## m-hafnium dioxide, N at the O position neighboring Ta at the Hf position, charge +1, spin 1/2, on the O site with 3 Hf at a mean 2.08 Å, about C1 symmetry, nucleus: O with 1 Ta at 1.94 Å and 2 Hf at 2.14 to 2.22 Å, 2.66 Å from the atom with the most spin
r²SCAN on HSE06 geometries results
remark: this charge is never the stable one
¹⁷O NQCC: -1.39 MHz
spin-up minus spin-down electron count in the atom's Voronoi cell: 0.064 electrons

## alpha-aluminium oxide (R-3c), Re at the Al position, charge +2, spin 1, about C1 symmetry, nucleus: O with 1 Re at 1.88 Å and 3 Al at 1.89 to 2.12 Å, 1.88 Å from the atom with the most spin
r²SCAN on HSE06 geometries results
¹⁷O NQCC: -2.32 MHz
spin-up minus spin-down electron count in the atom's Voronoi cell: 0.085 electrons

## HfZrO4 (HZO) (Pc), F at the O position neighboring Ga at the Hf position, polar orthorhombic phase, Hf and Zr in alternate (001) planes, charge -1, spin 1/2, on the O site with 2 Hf and 1 Zr at a mean 2.11 Å, about C1 symmetry, nucleus: O with 2 Zr at 2.07 to 2.14 Å and 1 Hf at 2.10 Å, 2.77 Å from the atom with the most spin
r²SCAN on HSE06 geometries results
remark: this charge is never the stable one
¹⁷O NQCC: 1.17 MHz
spin-up minus spin-down electron count in the atom's Voronoi cell: 0.049 electrons

## monoclinic ZrO2 (P21/c), Fe on Zr's site, charge -2, spin 2, about C1 symmetry, nucleus: O with 2 Zr at 2.00 to 2.03 Å and 1 Fe at 2.15 Å, 2.15 Å from the atom with the most spin
r²SCAN on HSE06 geometries results
¹⁷O NQCC: -0.37 MHz
spin-up minus spin-down electron count in the atom's Voronoi cell: 0.061 electrons

## beta-gallia (C2/m), Sr at the Ga position, charge 0, spin 1/2, on the Ga site with 6 O at a mean 2.00 Å, about C1 symmetry, nucleus: O with 3 Ga at 1.86 to 2.05 Å, 2.38 Å from the atom with the most spin
r²SCAN on HSE06 geometries results
remark: a lower, rearranged state exists
¹⁷O NQCC: 2.93 MHz
spin-up minus spin-down electron count in the atom's Voronoi cell: 0.320 electrons